DFT results

4H-germanium [P63/mmc], (0001) facet, 20.0-Å-thick slab passivated with hydrogen; PET-OMAD-S (machine-learned potential); surface energy relative to the bulk and H2 molecules 0.272 J/m²
zinc-blende SiGe [F-43m], (110) surface, 5.9 Å film, hydrogen-capped; PBEsol; surface energy relative to the bulk and H2 molecules 0.239 J/m²
2H-silicon carbide [P63mc], (10-10) facet, 10.7-Å-thick slab passivated with hydrogen; PET-MAD-S 1.6 (machine-learned potential); surface energy relative to the bulk and H2 molecules 0.088 J/m²
diamond cubic silicon, (110) facet, 7.7-Å-thick slab passivated with hydrogen; SevenNet-0 (machine-learned potential); surface energy relative to the bulk and H2 molecules -0.028 J/m²